SrLaPSe (space group R3m) by r2SCAN+rVV10 → enthalpy of formation -2.04 eV/atom